compound & space group & theory & result \\
\hline
F$_{9}$K$_{3}$MnZn$_{2}$ & P4/mmm & r2SCAN+U shifted to the HSE06 gap & static index of refraction (electronic only) 1.48; electronic contribution to the dielectric constant 2.20; refractive index at 589 nm 1.49; long-wavelength birefringence 0.001; birefringence at 589 nm 0.001; constringence 79 \\
Ge$_{2}$O$_{6}$Zr & P$\bar{3}$1m & r²SCAN & electron effective mass 1.10 m_e \\